At the r2SCAN level, CaLa2H8 [Immm] shows a bulk modulus B_0 of 66 GPa.
At the r2SCAN+rVV10 level, CdAl4As4S [Cm] shows a bulk modulus B_0 of 74 GPa.
According to r2SCAN, Cu2CdGeTeS3 [Cm] has a bulk modulus B_0 of 69 GPa.
According to r2SCAN, Sr8Fe3N8 [C2/m] has a bulk modulus B_0 of 66 GPa.
According to r2SCAN, TiSnO4 [P-421m] has a bulk modulus B_0 of 219 GPa.
At the r2SCAN level, Nb5CuSn3 [P63/mcm] shows a bulk modulus B_0 of 165 GPa.
According to r2SCAN, Ta3SiC [Pnma] has a bulk modulus B_0 of 251 GPa.
According to r2SCAN, YNiAl5 [P4/mmm] has a bulk modulus B_0 of 97 GPa.
At the r2SCAN level, CaZr(BO3)2 [R-3] shows a bulk modulus B_0 of 123 GPa.
At the r2SCAN level, Ti3TaGa2N2 [P3m1] shows a bulk modulus B_0 of 185 GPa.
At the r2SCAN level, Eu2MgH6 [P-3m1] shows a bulk modulus B_0 of 52 GPa.
At the r2SCAN+U level, MgMo2O4 [Fd-3m] shows a bulk modulus B_0 of 158 GPa.
According to r2SCAN, SrNi2As4 [Fddd] has a bulk modulus B_0 of 80 GPa.
When As4S3 (Pnma) is measured, the bulk modulus is 17 GPa (β, 298 K, isothermal). According to r2SCAN+D4, dimorphite (As4S3) [Pnma] has a bulk modulus B_0 of 11 GPa.
At the r2SCAN level, A15 Mo3Ir shows a bulk modulus B_0 of 299 GPa.
According to r2SCAN, Cs2PdH6 [Fm-3m] has a bulk modulus B_0 of 13 GPa.